Computed values

When VRh in Pmma, No. 51 (same cell size and shape as TaRh) is calculated with r2SCAN, the density of states N(E) averaged over approximately EF ± 0.4 eV is 1.304 states/eV per atom, the Voigt–Reuss–Hill shear modulus is 27.69 GPa, the modulus of elasticity (Hill average) is 76.74 GPa, the Poisson's ratio (Hill) is 0.386, the aggregate compressional wave velocity VP is 4.266 km s⁻¹ and the transverse elastic wave velocity in the polycrystal is 1.841 km s⁻¹.
When Ag5Pd5Sn2 in Pmmm, No. 47 (Pmmm-ordered, unlike-pair fraction 67%) is calculated with r2SCAN, the density of states N(E) averaged over approximately EF ± 0.4 eV is 0.305 states/eV per atom.
When NbRe3Se6Te2 in P3m1, No. 156 is calculated with HSE06+D3(BJ), the density of states N(E) averaged over approximately EF ± 0.4 eV is 0.491 states/eV per atom.
We ran r2SCAN on Hf4Nb3C6 in R-3m, No. 166 and found that its density of states N(E) averaged over approximately EF ± 0.4 eV is 0.377 states/eV per atom.
We ran AM05 on Re3FeCo4 in I4/mmm, No. 139 and found that its density of states N(E) averaged over approximately EF ± 0.4 eV is 1.076 states/eV per atom and its highest spin moment of any atom is 1.891 μB.
When Ta6MoW4Ni in Imm2, No. 44 is calculated with HSE06, the density of states N(E) averaged over approximately EF ± 0.4 eV is 0.541 states/eV per atom.
When Ir2Ni2Cu2AlGa5 in I4mm, No. 107 (under an applied pressure of 4 GPa) is calculated with r2SCAN, the density of states N(E) averaged over approximately EF ± 0.4 eV is 0.278 states/eV per atom.
When W5MoN6 in P3m1, No. 156 (under biaxial strain of +1% in the (0001) plane) is calculated with r2SCAN, the density of states N(E) averaged over approximately EF ± 0.4 eV is 0.662 states/eV per atom, the strain energy per atom is 3.153 meV atom⁻¹ and the average of the two in-plane principal stresses (tension taken as positive) is 4.255 GPa.
When RhGa2O6 in Pnnm is calculated with PBEsol, the density of states N(E) averaged over approximately EF ± 0.4 eV is 0.564 states/eV per atom.
We ran optB88-vdW on AgSb2Br12 in P-1, No. 2 and found that its density of states N(E) averaged over approximately EF ± 0.4 eV is 0.864 states/eV per atom.
We ran LAK on Ir7Ge2Si2 in P3m1 (on the lattice of Ni7Ge2Si2) and found that its density of states N(E) averaged over approximately EF ± 0.4 eV is 0.375 states/eV per atom.
We ran mBEEF on CuS2C2O6Cl6 in P-1, No. 2 and found that its density of states N(E) averaged over approximately EF ± 0.4 eV is 0.215 states/eV per atom.
When La3Rh4Ge4 in Immm, No. 71 (under biaxial strain of -1.5% in the (001) plane) is calculated with PBEsol, the density of states N(E) averaged over approximately EF ± 0.4 eV is 0.549 states/eV per atom, the strain energy per atom is 4.794 meV atom⁻¹ and the average of the two in-plane principal stresses (tension taken as positive) is -2.612 GPa.
We ran PBEsol on SnSi6CGe6 in R3m, No. 160 and found that its density of states N(E) averaged over approximately EF ± 0.4 eV is 0.112 states/eV per atom.
When Sn3Ge2Si in P3m1, No. 156 (under biaxial strain of -1.5% in the (0001) plane) is calculated with r2SCAN, the density of states N(E) averaged over approximately EF ± 0.4 eV is 0.136 states/eV per atom, the strain energy per atom is 4.808 meV atom⁻¹ and the average of the two in-plane principal stresses (tension taken as positive) is -1.786 GPa.
We ran WC on Ir4Mn in C2/m, No. 12 and found that its density of states N(E) averaged over approximately EF ± 0.4 eV is 0.946 states/eV per atom and its highest spin moment of any atom is 2.171 μB.
We ran LDA (VWN) on MnCr6Al6 in Immm and found that its density of states N(E) averaged over approximately EF ± 0.4 eV is 0.880 states/eV per atom and its highest spin moment of any atom is 3.212 μB.
We ran vdW-DF2 on Hf2Sn3Se10 in C2/m (+1.5% biaxial strain in the (001) plane, other dimensions held) and found that its density of states N(E) averaged over approximately EF ± 0.4 eV is 0.276 states/eV per atom.
When RhCoRu2Ni2 in Cm (at 4 GPa) is calculated with HSE06 (remark: doubtful: the run may have ended in a false, metastable or unconverged electronic or spin state), the density of states N(E) averaged over approximately EF ± 0.4 eV is 0.511 states/eV per atom, the spin polarization P close to the Fermi level is 0.64 % and the highest spin moment of any atom is 2.303 μB.
We ran r2SCAN on Hf3Nb2Se9Te in P3m1, No. 156 (same cell size and shape as Hf3V2Se9Te) and found that its density of states N(E) averaged over approximately EF ± 0.4 eV is 0.318 states/eV per atom.
When HfZrV6Ge4 in Amm2 (-2.4% biaxial strain in the (001) plane) is calculated with HISS (remark: doubtful: the average over energy may be far from the value at the Fermi level itself, and can even change the other way), the density of states N(E) averaged over approximately EF ± 0.4 eV is 0.259 states/eV per atom.
We ran HSE03 on Pb7Bi3O2 in I4/mmm, No. 139 (remark: doubtful) and found that its density of states N(E) averaged over approximately EF ± 0.4 eV is 0.297 states/eV per atom.
We ran r2SCAN on Au9InSn2 in P-6m2, No. 187 (under biaxial strain of -3% in the (0001) plane) and found that its density of states N(E) averaged over approximately EF ± 0.4 eV is 0.308 states/eV per atom and its average of the two in-plane principal stresses (tension taken as positive) is -1.350 GPa.
We ran LDA on Fe2Ni9Pb in P4/mmm, No. 123 and found that its density of states N(E) averaged over approximately EF ± 0.4 eV is 0.863 states/eV per atom, its spin polarization P close to the Fermi level is -39.60 % and its highest spin moment of any atom is 2.842 μB.
We ran r²SCAN+SOC on YScZr6Cu4 in I4mm, No. 107 and found that its density of states N(E) averaged over approximately EF ± 0.4 eV is 0.882 states/eV per atom.
We ran HSE06 on Ti2FePd9 in P4/mmm, No. 123 and found that its density of states N(E) averaged over approximately EF ± 0.4 eV is 0.220 states/eV per atom, its spin polarization P close to the Fermi level is 1.09 % and its highest spin moment of any atom is 3.943 μB.
When Ta8Nb3 in C2/m, No. 12 is calculated with SOGGA, the density of states N(E) averaged over approximately EF ± 0.4 eV is 1.356 states/eV per atom.
We ran HISS on FeCo4Pd8 in C2/m (at 8 GPa) and found that its density of states N(E) averaged over approximately EF ± 0.4 eV is 0.295 states/eV per atom, its spin polarization P close to the Fermi level is -36.93 % and its highest spin moment of any atom is 3.481 μB.
We ran EV93 on Li2YScTe4 in Cmmm and found that its density of states N(E) averaged over approximately EF ± 0.4 eV is 0.246 states/eV per atom.
When CrAl12 in Im-3, No. 204 (same cell size and shape as CrPd12) is calculated with HSE06, the density of states N(E) averaged over approximately EF ± 0.4 eV is 0.290 states/eV per atom.
We ran PBEsol on NbMo15 in Pm-3m, No. 221 and found that its density of states N(E) averaged over approximately EF ± 0.4 eV is 0.594 states/eV per atom, its Voigt–Reuss–Hill shear modulus is 121.7 GPa, its modulus of elasticity (Hill average) is 318.3 GPa, its second-order elastic constant C11 is 476.3 GPa, its second-order elastic constant C12 is 176.2 GPa and its second-order elastic constant C44 is 105.7 GPa.
When CoCu3Al8 in C222 is calculated with r2SCAN (remark: doubtful), the density of states N(E) averaged over approximately EF ± 0.4 eV is 0.354 states/eV per atom.